We ran HSE06 on r²SCAN geometries on a Ga atom (bonded to 4 O; 3.20 Å from the defect) at an O vacancy (charge +2; the missing O was bonded to 2 Ga and 1 Zn; nearest metals Zn at 2.6 Å, Zn at 3.0 Å, Ga at 3.1 Å, Ga at 3.2 Å and Ga at 3.6 Å) in amorphous Ga-Zn oxide (Ga:Zn = 2:1) (remark: such values missed their lab check; a learned potential made the glass) and found that its ⁷¹Ga NMR quadrupolar coupling parameter C_Q is 15.5 MHz. When a Ga atom (bonded to 4 O; 3.39 Å from the defect) at an O vacancy holding one H (charge +1; as H on metal; the missing O was bonded to 1 In and 2 Ga; nearest metals Ga at 2.0 Å, In at 2.1 Å, Ga at 3.0 Å, Ga at 3.1 Å and Ga at 3.6 Å) in amorphous In-Ga-O with In:Ga = 1:5 is calculated with HSE06 on r²SCAN geometries (remark: such values missed their lab check; a learned potential made the glass), the ⁷¹Ga NMR quadrupolar coupling parameter C_Q is 22.9 MHz.